Simulation summary

* one K atom on free-standing monolayer 1H-MoS2 with O in place of one S of the upper face: HSE06+rVV10 on r2SCAN+rVV10 geometries (remark: not checked against measurements) penetration barrier from above, relative to the landing site 9.70 eV, penetration barrier from below, relative to the landing site 9.26 eV
* Mo/1H-WSe₂ free-standing monolayer with a four-Se vacancy cluster made of two adjacent empty columns (one Mo atom): rev-vdW-DF2 on r2SCAN+rVV10 geometries (remark: not checked against measurements; leaving the opening costs more) trans-sheet penetration energy barrier measured from the as-landed position 1.17 eV
* one Ni atom on suspended single-layer 1T-PtSe₂ with a closest-spaced pair of V_Se, one per face: r2SCAN+rVV10 (remark: not checked against measurements) trans-sheet penetration energy barrier measured from the as-landed position 1.12 eV
* one Ni atom on free-standing monolayer 1H-MoS2 with Nb in place of one Mo: r2SCAN+rVV10 (remark: not checked against measurements; the path crosses beside the opening) trans-sheet penetration energy barrier measured from the as-landed position 3.37 eV
* single Sb atom on freestanding 1H-phase WSe₂ monolayer with two Se vacancies on opposite faces at nearest sites: RPBE on r2SCAN+rVV10 geometries (remark: not checked against measurements) trans-sheet penetration energy barrier measured from the as-landed position 2.84 eV
* one Re atom on a free-standing trigonal-prismatic (1H) MoS₂ monolayer missing two adjacent S atoms from its upper face: HSE06+rVV10 on r2SCAN+rVV10 geometries (remark: not checked against measurements; a trap on the path costs more to leave; from below, a trap on the path costs more to leave) penetration barrier from above, relative to the landing site 3.31 eV, penetration barrier from below, relative to the landing site 0.07 eV
* isolated Ir atom on unsupported graphene with a 21.8° tilt GB made up of five- and seven-membered rings: RPBE on r2SCAN+rVV10 geometries (remark: not checked against measurements) trans-sheet penetration energy barrier measured from the as-landed position 3.37 eV
* one W atom on a perfect, vacancy-free 1H-WS₂ ML sheet (freestanding): RPBE on r2SCAN+rVV10 geometries (remark: not checked against measurements; a trap on the path costs more to leave; assumes that the spin changes freely) trans-sheet penetration energy barrier measured from the as-landed position 2.31 eV
* one Al atom on free-standing pristine monolayer 1H-MoS2, at 6% biaxial tension: RPBE on r2SCAN+rVV10 geometries (remark: not checked against measurements) trans-sheet penetration energy barrier measured from the as-landed position 1.74 eV
* one Al atom on free-standing monolayer 1T-PtSe2 with one Pt vacancy: rev-vdW-DF2 on r2SCAN+rVV10 geometries (remark: not checked against measurements; a trap on the path costs more to leave; from below, a trap on the path costs more to leave; leaving the opening costs more) penetration barrier from above, relative to the landing site 0.21 eV, penetration barrier from below, relative to the landing site 1.98 eV
* one Y atom on free-standing pristine monolayer h-BN: r2SCAN+rVV10 (remark: not checked against measurements) trans-sheet penetration energy barrier measured from the as-landed position 6.10 eV
* single silver atom on free-standing graphene with a C monovacancy under a 6% biaxial tensile strain: rev-vdW-DF2 on r2SCAN+rVV10 geometries (remark: not checked against measurements; leaving the opening costs more) trans-sheet penetration energy barrier measured from the as-landed position 1.20 eV
* one Al atom on suspended single-layer 1H-WSe₂ with a vacancy cluster of one W plus three nearest-neighbour Se atoms, cut from the top face: r2SCAN+rVV10 (remark: not checked against measurements; a trap on the path costs more to leave; from below, a trap on the path costs more to leave; leaving the opening costs more) penetration barrier from above, relative to the landing site 0.05 eV, penetration barrier from below, relative to the landing site 1.20 eV
* one nitrogen atom on defect-free free-standing single-layer hexagonal BN: RPBE-D3(0) on r2SCAN+rVV10 geometries (remark: r2SCAN+rVV10 missed the one such barrier measured; bonds of the sheet break open; the atom probably desorbs more easily than it passes; changing places with one of the sheet's atoms may be far easier; changing places with one of the sheet's atoms is probably far easier; partly strain, at r2SCAN+rVV10's lattice constant) energy barrier from its landing spot through the sheet to the opposite side 2.28 eV
* Co adatom on free-standing 1T-phase PtSe₂ monolayer with a single Pt monovacancy: HSE06+rVV10 on r2SCAN+rVV10 geometries (remark: not checked against measurements; may not be converged; a trap on the path costs more to leave; from below, a trap on the path costs more to leave) penetration barrier from above, relative to the landing site 0.03 eV, penetration barrier from below, relative to the landing site 2.53 eV
* single Y atom on free-standing graphene with a divacancy whose rim is decorated with one H on each of its 4 atoms: r2SCAN+rVV10 (remark: not checked against measurements) trans-sheet penetration energy barrier measured from the as-landed position 1.84 eV, out-of-plane migration barrier through the layer, starting at the deepest site 2.13 eV